{"formula": "tetrataenite (FeNi)", "case": "+2% biaxial strain in (001), no Poisson relaxation", "xc": "PBEsol", "average nearest-neighbour interatomic distance [Å]": 2.507, "shortest Fe–neighbor distance in the first coordination shell [Å]": 2.507, "maximum distance from Fe to its first-shell neighbors [Å]": 2.522}
{"formula": "LaMg7", "sg": "P4/mmm", "case": "+2% biaxial strain in (001), no Poisson relaxation", "xc": "PBEsol", "average nearest-neighbour interatomic distance [Å]": 3.178, "shortest La–neighbor distance in the first coordination shell [Å]": 3.321, "maximum distance from La to its first-shell neighbors [Å]": 3.584}
{"formula": "AlScGaInO6", "sg": "R3", "case": "under uniaxial strain of +3% in the [0001] direction, other dimensions fixed", "xc": "PBE", "average nearest-neighbour interatomic distance [Å]": 2.003, "shortest In–neighbor distance in the first coordination shell [Å]": 2.123, "maximum distance from In to its first-shell neighbors [Å]": 2.316}
{"formula": "tin (Sn)", "sg": "C2/m", "case": "under 0.5 GPa", "xc": "PBE", "remark": "doubtful", "average nearest-neighbour interatomic distance [Å]": 3.195, "shortest interatomic distance involving Sn [Å]": 3.195}
{"formula": "Re3WO12", "sg": "Pmm2", "case": "under uniaxial strain of +1.6% in the [100] direction, other dimensions fixed", "xc": "rVV10", "average nearest-neighbour interatomic distance [Å]": 1.826, "shortest W–neighbor distance in the first coordination shell [Å]": 1.713, "maximum distance from W to its first-shell neighbors [Å]": 1.999}
{"formula": "SnTiSr2O6", "sg": "P4/mmm", "case": "cell parameters taken from Sr2PbSnO6", "xc": "LDA", "average nearest-neighbour interatomic distance [Å]": 2.183, "average distance from the Ti site to its 6 nearest neighbors [Å]": 2.025}
{"formula": "Mg4Cd3O7", "sg": "R-3m", "case": "on the lattice of Mg4Zn3O7", "xc": "PBE", "average nearest-neighbour interatomic distance [Å]": 2.128, "average distance from the Cd site to its 6 nearest neighbors [Å]": 2.248}
{"formula": "Ti2YKO6", "sg": "P4/mmm", "case": "cell parameters taken from KYHf2O6", "xc": "r²SCAN", "average nearest-neighbour interatomic distance [Å]": 2.180, "average distance from the Ti site to its 6 nearest neighbors [Å]": 2.039}